Simulation summary

crystal	case	functional	Ga–F–Ga bond angle [deg]
gallium(III) arsenide (GaAs)	F_As, charge 0, C2v symmetry, atom: the defect's F, with 2 Ga as neighbours	r2SCAN meta-GGA	153